First-principles data

1. N vacancy with added Cl near the interface of Si3N4 on the polar faces of Al0.25Ga0.75N, site in Al0.25Ga0.75N, distance to interface 1 = 1.4 Å, Al0.25Ga0.75N(0001) metal face next to Si3N4: DFT (r2SCAN) (remark: one site in one model; shallow levels aren't counted) charge state stable throughout the band gap of Al0.25Ga0.75N 2 e